Calculated properties

Calculations on HfTa2C3 in Cmcm with r2SCAN yield a calculated bandgap energy of 0.00 eV.
With r2SCAN, we obtain for W3MoC4 in P-6m2 a magnetic moment of 0.00 μ_B/atom.
Calculations on Th3As4 in R-3m with r²SCAN+rVV10 yield a V/N of 27.9 Å^3/atom.
With r2SCAN, we obtain for Ag7(SeO4)4 in C2 a V/N of 14.9 Å^3/atom.
Calculations on Rb2NiTeO6 in P-3m1 with B3LYP yield a V/N of 17.6 Å^3/atom.
Calculations on Ca3BN3 in P4/mmm with r2SCAN yield a hydrogenic donor ionization energy ED of 28.6 meV, a donor Bohr radius of 15.8 Å and a static dielectric constant for point-charge screening of 15.7.
Calculations on EuGe15SiTe31 in P1 with r²SCAN+rVV10 yield an enthalpy of formation of -0.08 eV/atom.
Calculations on Mg3WO6 in R-3 (ion: Cu, by: interstitial, directions: 1) with HSE06 (on a learned potential's structures, which DFT didn't relax again where its forces were small, with any size correction from that potential's own relaxations, and in HSE06's lattice) yield a HSE06-calculated migration energy Em of Cu_i along the easiest route of 0.63 eV.
With r2SCAN, we obtain for Li3Ta8Co8Ga3Sn5 in R3m a V/N of 15.2 Å^3/atom.
Calculations on a V_Hf^{0} center in Hf8O15 in P1 with r2SCAN yield a change in net magnetic moment per vacancy of 0.00 Bohr magnetons.
With r²SCAN+rVV10, we obtain for NiMnF8 in P2/c an enthalpy of formation of -2.10 eV/atom.
Calculations on Be2SnSiAs4 (110) in I-4 with r²SCAN+rVV10 yield an electron affinity Eea calculated with a semilocal XC functional of 4.30 eV and a semilocal ionisation potential IP = E_vac − EV of 5.21 eV.